Simulation summary

* intermetallic MnCoFe2 (space group #123), +0.75% uniaxial strain along [001]: PBEsol net spin moment 1.84 μ_B/atom
* Y2Ir2Co (space group Immm): BLYP net spin moment 0.23 μ_B/atom
* Cr2Nb2CN2 (space group #44): r²SCAN net spin moment 0.57 μ_B/atom
* intermetallic RuRh4Ni5 (space group #156), +2.25% biaxial strain in the (0001) plane, other dimensions held: PBEsol net spin moment 0.39 μ_B/atom
* In2Co2Ir2FeMn (space group #23): r²SCAN net spin moment 1.23 μ_B/atom
* V2MgP2O10 (space group #12): PBEsol+SOC net spin moment 0.13 μ_B/atom
* intermetallic Cr3Au5 (space group #65), at 4 GPa: HSE06 (remark: not the ground state) net spin moment 1.70 μ_B/atom
* VO2 (space group I41/amd): optB86b-vdW net spin moment 0.33 μ_B/atom
* MnS6F2 (space group C2/m), -2.4% biaxial strain in the (010) plane: rev-vdW-DF2 net spin moment 0.56 μ_B/atom
* intermetallic CoFe (space group #164): HSE06 net spin moment 2.47 μ_B/atom [observed: CoFe (Pm-3m): saturation moment per atom = 2.4 μB (nearly complete atomic order)]
* intermetallic CoCu3 (space group #221), spins tetrahedral: HSE06 net spin moment 0.00 μ_B/atom
* Co3Pd4Ni (space group Pmm2): PBEsol net spin moment 0.99 μ_B/atom
* Np2Rh2Sn (space group P4/mbm): PBEsol net spin moment 1.29 μ_B/atom
* PrCuO3 (space group R-3c): r2SCAN+SOC net spin moment 0.37 μ_B/atom
* zirconium niobium chromium carbide (ZrNb2CrC4) (space group #160): MVS net spin moment 0.28 μ_B/atom
* TaRuCoAl (space group Pmmm), on the lattice of TaRuCoCu: HSE06 (remark: doubtful: a missing or small moment may come from starting with too little spin, or none) net spin moment 0.02 μ_B/atom